Computed values

Calculations on Ru<sub>4</sub>IrGa<sub>5</sub> (space group P4/mmm) with r2SCAN meta-GGA yield a sizes of spin moments (with spin-orbit coupling, Ru) of 0.09 μB and a net spin moment (with spin-orbit coupling) of 0.38 μB per formula unit.

With r2SCAN meta-GGA, we obtain for UAsP (space group P4/nmm) a sizes of spin moments (with spin-orbit coupling, U) of 1.59 μB.